Formula	Functional	Energy change in the hop [eV]
elementary diffusion step of carbon along O–Si(IV)–O at the SiO$_2$/Si(110) interface with +4.0% applied strain (model A, around site 8, Si–O–Si bridge angles 129° and 153°)	HSE06 (CP2K, on relaxed structures, auxiliary basis: admm-tz2p, force limit: 0.02, mesh: 1)	-0.540